First-principles data

compound & space group & case & method & remark & heat of formation [eV per atom] \\
\hline
monoclinic CaSe$_2$ & C2/c & - & HSE06 & - & -1.4 \\
monoclinic Sc$_2$Bi$_4$O$_9$ & C2/m & - & revTPSS & doubtful: it includes the strain energy of another functional's geometry & -1.9 \\
In2AgAu3Sn3 & P3m1 & - & LDA & doubtful: it includes the strain energy of another functional's geometry & -0.2 \\
cubic WCo$_{12}$ & Im$\bar{3}$ & - & PBEsol & - & 0.2 \\
monoclinic Sc$_3$Au$_2$Si$_4$ & C2/m & - & PBEsol & - & -0.7 \\
In4Bi & P-3m1 & - & TM & doubtful: it includes the strain energy of another functional's geometry & 0.0 \\
tetragonal Au$_6$InAl & P4/mmm & - & SG4 & - & -0.2 \\
YPtAu4 & F-43m & - & r2SCAN & - & -0.5 \\
orthorhombic Eu$_2$CuAu$_3$Si$_4$ & C222 & - & PET-OMat-S (machine-learned potential) & - & -0.6 \\
hexagonal Pt$_2$PbGa$_2$ & P6$_3$/mmc & - & HSE06 & - & -0.6 \\
Sn2LaTaO6 & R-3 & - & HSE06 & - & -2.4 \\
Nb2Re2S7Te & Pm & - & r2SCAN+rVV10 & doubtful: it includes the strain energy of another functional's geometry & -0.9 \\
monoclinic MgZnSnO$_4$ & Cm & - & PBEsol & - & -1.9 \\
orthorhombic TiWNiSi$_3$ & Amm2 & - & BEEF-vdW & - & -0.3 \\
rhombohedral NaBi$_2$TaO$_6$ & R3 & R3-type order, 50% pairs of dissimilar atoms & MACE-MPA-0 (machine-learned potential) & - & -2.0 \\
InLaPd2 & R-3m & - & HSE06 & doubtful: it includes the strain energy of another functional's geometry & -1.0 \\
hexagonal Gd$_3$YCd$_{12}$ & P$\bar{6}$m2 & - & PBEsol & - & -0.3 \\
WSTe & Cm & - & r2SCAN+rVV10 & - & -0.5 \\
orthorhombic La$_2$FeO$_4$ & Fmmm & - & PBEsol & doubtful: it relaxed to a cell whose proportions differ from the given one's by over 8% & -2.8 \\
tetragonal TiCoPtAl & I$\bar{4}$m2 & - & SevenNet-0 (machine-learned potential) & - & -0.8 \\
trigonal ScGeIO$_6$ & P312 & - & WC & doubtful: it relaxed to a cell whose proportions differ from the given one's by over 8% & -1.4 \\
monoclinic Si$_2$H$_4$O$_2$SSe & Pc & - & optB88-vdW & doubtful: it includes the strain energy of another functional's geometry & -0.5 \\
CdSn3S3Te & R3m & - & N12 & - & -0.3 \\
orthorhombic Hf$_5$ZrGa$_2$O$_2$ & Amm2 & - & LDA & doubtful: it includes the strain energy of another functional's geometry & -1.5 \\
monoclinic SrPbSCl$_2$ & P2/m & - & rVV10 & - & -1.8 \\
tetragonal SrVO$_2$H & P4/mmm & - & r2SCAN & - & -2.3 \\
rhombohedral TiTaCo$_3$Ni & R3m & - & RPA@PBEsol & doubtful: it includes the strain energy of another functional's geometry & -0.2 \\
monoclinic CoCuAl$_4$ & C2/m & - & r2SCAN & - & -0.2 \\
hexagonal Sc$_2$AuSi$_3$ & P$\bar{6}$m2 & - & RPA@r2SCAN & doubtful: it includes the strain energy of another functional's geometry & -0.5 \\
monoclinic SnZnSSe & P2/m & - & AM05 & doubtful: it includes the strain energy of another functional's geometry & -0.4 \\
triclinic Co$_2$AlInO$_8$ & P$\bar{1}$ & - & PBEsol & - & -1.3 \\
trigonal BaLuP$_2$O$_8$ & P$\bar{3}$m1 & - & vdW-DF-cx & - & -2.7 \\